Calculated properties

When B33 ZrAl (J ∥ [001] on (110), single crystal, Fuchs-Sondheimer-type diffuse surfaces with p = 0) is calculated with r2SCAN + a Boltzmann size-effect model (remark: not checked against measurements; its bulk resistivity comes from a calculation that missed its lab check), the thin-film resistivity at 295 K and 5 nm thickness is 58.8 μΩ cm, the thin-film resistivity at 295 K and 10 nm thickness is 50.5 μΩ cm and the thin-film resistivity at 295 K and 20 nm thickness is 46.2 μΩ cm.
We ran r2SCAN + a Boltzmann size-effect model on LiPdIn₂ (space group Fm3̄m, No. 225) (monocrystalline with (111) top facet, current flow in the plane of that facet and normal to [101̄], zero surface specularity) (remark: not checked against measurements; its bulk resistivity comes from a calculation that missed its lab check) and found that its thin-film resistivity at 295 K and 5 nm thickness is 23.8 μΩ cm, its thin-film resistivity at 295 K and 10 nm thickness is 16.8 μΩ cm and its thin-film resistivity at 295 K and 20 nm thickness is 13.0 μΩ cm.